Calculated properties

Compound, Space group, System, Theory, Work function Φ [eV]
Co2Cu5, C2/m, "(100) surface, 8.2 Å film", optPBE-vdW, 4.84
rhombohedral RaWF6, "R-3m, #166", "(11-20) facet, 7.6 Å film", PBEsol, 3.54